Calculations on the band of the symmetric C-H stretch of CH3 bonded to Si (3 modes per cell) at the reacting site before the step O-SiMe3* + MgCp2 → O-Mg(C5H5)* + Si(C5H5)Me3 (earlier: SiMe3(NMe2) binds at O-H and loses NMe2 as HNMe2) on α-cristobalite SiO2(101) with 4.9 single silanols per nm² (1.6 nm² cell) with r2SCAN+rVV10 (remark: such values missed their lab check in r2SCAN+rVV10) yield a harmonic wavenumber (intensity-weighted mean) of 3008 cm-1, an anharmonic wavenumber (Morse estimate) of 2882 cm-1 and a harmonic wavenumber with D in place of H of 2162 cm-1.